DFT results

Q: What does DFT (PBEsol) give for the point defect Ag_Ru in intermetallic RuRh4Al5 in P4/mmm (1 out of 4)?
A: The substitution energy E_sub is 1.27 eV.

Task: estimate the MS-PBEl result for the (010) surface of SrTaF7 in P21/m (14.4 Å film).
Answer: ionization energy 9.25 eV

Q: What does r2SCAN meta-GGA give for the point defect P_S in Cu2GeSSe2 in Cm (1 out of 6)?
A: The cell parameter a is 6.660 Å, the length of lattice vector b is 11.56 Å, the lattice parameter c is 6.344 Å, the average distance from the dopant site to its 4 nearest neighbors is 2.266 Å and the volumetric strain based on volume per atom is -0.229 %.

Q: What does CAM-B3LYP give for As substituting for Se in RbLiZnSe2 in I-4m2 (1 in 18)?
A: The calculated maximum gap around the Fermi energy is 4.157 eV, the calculated gap between the highest occupied and lowest unoccupied levels is 4.157 eV, the total spin magnetic moment of the cell is 1 μB and the largest single-site spin moment (m_max) is 0.446 μB.

Q: What does r2SCAN+SOC give for a (11-20)-oriented Hf2ZrC2N surface in P3m1 (4.9 Å slab)?
A: The work function φ is 3.37 eV.

Q: What does r2SCAN meta-GGA give for a (010)-oriented Pb5SSe2Te2 surface in C2/m (8.8 Å slab)?
A: The calculated min. direct gap is 1.425 eV.

Task: estimate the DFT (PBEsol) result for the neutral point defect P_Cu in Zr4CuP (zirconium copper phosphide) in P4/mcc (24 atoms per supercell).
Answer: D(E) averaged from about 0.4 eV below to about 0.4 eV above EF 0.835 states/eV per atom

Task: estimate the HSE06 hybrid DFT result for the neutral point defect Ge_Si in ordered Mn5Ge1.5Si1.5 in P-62m (32 atoms per supercell).
Answer: D(E) averaged from about 0.4 eV below to about 0.4 eV above EF 0.325 states/eV per atom, spin polarization near the Fermi level -37.19 %, total spin magnetic moment of the cell 64.78 μB and largest single-site spin moment (m_max) 3.732 μB

Task: estimate the r2SCAN meta-GGA result for a (110)-oriented intermetallic V4Pt5Au surface in P4/mmm (7.6 Å slab).
Answer: surface energy per unit area 2.55 J m-2

Task: estimate the DFT (PBEsol) result for the point defect In_Sn in SnGe3SeTe3 in Pm (1 out of 4).
Answer: substitution energy E_sub 0.11 eV

Task: estimate the r2SCAN meta-GGA result for the neutral point defect V_Se in Y8SbTe4Se3 in R-3m (32 atoms per supercell).
Answer: average outward relaxation of the first-neighbor shell around the defect -0.035 Å and maximum host-atom displacement Δr_max 0.068 Å

Task: estimate the DFT-LDA result for Al substituting for Sc (site 1 of 2) in YSc2N3 in Pmmn (1 in 8).
Answer: calculated gap between the highest occupied and lowest unoccupied levels 0.040 eV

Task: estimate the DFT-LDA result for the neutral point defect V_S (site 1 of 3) in In2Ga2S5Se in C2 (30-atom simulation cell, with respect to the elemental phases) (remark: doubtful: it includes the strain energy of another functional's geometry).
Answer: defect formation enthalpy ΔHf 1.74 eV

Task: estimate the BEEF-vdW result for the neutral point defect V_Al (site 3 of 5) in intermetallic La2AgAl7 in P-4m2 (40-atom simulation cell, with respect to the elemental phases).
Answer: defect formation enthalpy ΔHf 0.84 eV

Task: estimate the r2SCAN meta-GGA result for the (10-10) surface of UOs2 in P63/mmc (14.0 Å film).
Answer: mean nearest-neighbour distance 2.563 Å, extent of the slab's atomic coordinates along the surface normal 12.49 Å and minimum interatomic distance 2.405 Å

Task: estimate the r2SCAN meta-GGA result for the point defect O_C (next to 4 Hf and 2 Nb) in Hf3NbC4 (hafnium niobium carbide) in Cmmm (1 out of 16).
Answer: substitution energy E_sub -3.50 eV

Task: estimate the DFT (PBEsol) result for a (110)-oriented CsCl-type UAs surface (9.8 Å slab).
Answer: D(E) averaged from about 0.2 eV below to about 0.2 eV above EF 2.506 states/eV per atom and spin polarization near the Fermi level 83.46 %

Q: What does HSE12s give for the point defect Hg_Ga in Fe2CoGaC (iron cobalt gallium carbide) in P2/m (1 out of 6)?
A: The D(E) averaged from about 0.4 eV below to about 0.4 eV above EF is 0.158 states/eV per atom, the spin polarization near the Fermi level is -18.93 %, the total spin magnetic moment of the cell is 50.31 μB and the largest single-site spin moment (m_max) is 3.236 μB.

Task: estimate the HSE06 hybrid DFT result for the point defect W_Co in Co2AlSi2 (cobalt aluminum silicide) in P-3m1 (1 out of 12).
Answer: D(E) averaged from about 0.4 eV below to about 0.4 eV above EF 0.264 states/eV per atom

Task: estimate the DFT (PBEsol) result for Sb substituting for Sn in Ag6InSn in P-6m2 (1 in 6).
Answer: substitution energy E_sub 0.33 eV

Task: estimate the optB88-vdW result for the point defect Ca_La in intermetallic LaYPt2 in Amm2 (1 out of 6).
Answer: D(E) averaged from about 0.4 eV below to about 0.4 eV above EF 0.652 states/eV per atom

Task: estimate the HLE16 result for a (010)-oriented Cd4HgS3Se2 surface in R3m (8.4 Å slab).
Answer: calculated E_gap 2.32 eV

Q: What does r2SCAN+rVV10 give for intermetallic Ni3AgAl4 in P4/mmm?
A: The D(E) averaged from about 0.2 eV below to about 0.2 eV above EF is 0.315 states/eV per atom.

Q: What does mBEEF give for a neutral Mn vacancy in HfMn2Pt9 in P4/mmm (24-atom cell)?
A: The D(E) averaged from about 0.4 eV below to about 0.4 eV above EF is 0.733 states/eV per atom, the spin polarization near the Fermi level is 13.78 %, the total spin magnetic moment of the cell is 12.74 μB and the largest single-site spin moment (m_max) is 4.187 μB.

Q: What does DFT (PBEsol) give for the (101) surface of TiBi4 in P4/mcc (8.9 Å film)?
A: The mean nearest-neighbour distance is 2.850 Å, the extent of the slab's atomic coordinates along the surface normal is 7.137 Å and the minimum interatomic distance is 2.753 Å.

Q: What does rev-vdW-DF2 give for an isolated sheet of VCl3 (vanadium chloride) in R-3 (1 monolayer)?
A: The magnetic moment is 0.50 μ_B/atom.

Q: What does HSE06 hybrid DFT give for a (10-10)-oriented intermetallic HfTa2Nb2 surface in R-3m (10.9 Å slab)?
A: The work function φ is 3.63 eV.

Task: estimate the r2SCAN meta-GGA result for the point defect Ga_B in ZrCo3B2 (zirconium cobalt boride) in P6/mmm (1 out of 12).
Answer: cell parameter a 4.869 Å, lattice parameter c 3.039 Å, average distance from the dopant site to its 6 nearest neighbors 2.311 Å and volumetric strain based on volume per atom 2.484 %

Task: estimate the r2SCAN meta-GGA result for the point defect Bi_Zn in kesterite-type Cu2ZnSnS4 (1 out of 4).
Answer: calculated maximum gap around the Fermi energy 0.417 eV and calculated gap between the highest occupied and lowest unoccupied levels 0.000 eV

Task: estimate the r2SCAN+D3(BJ) result for P substituting for Se in skippenite (Bi2Se2Te) in R-3m (1 in 14).
Answer: cell parameter a 4.220 Å, lattice parameter c 29.68 Å, average distance from the dopant site to its 3 nearest neighbors 2.734 Å and volumetric strain based on volume per atom -1.653 %

Task: estimate the r2SCAN+D3(BJ) result for a neutral Te-on-Ga antisite (site 4 of 4) in Ga4TeS3 in P3m1 (32-atom cell) (remark: doubtful: the moment doesn't fit the electron count, so bands are partly filled on this k-mesh).
Answer: total spin magnetic moment of the cell 1.211 μB and largest single-site spin moment (m_max) 0.198 μB

Q: What does HSE06 hybrid DFT give for the neutral point defect V_Y in intermetallic Y2AgCu4Ga3 in P-4m2 (30-atom simulation cell, with respect to the elemental phases) (remark: doubtful: it includes the strain energy of another functional's geometry)?
A: The defect formation enthalpy ΔHf is 4.00 eV.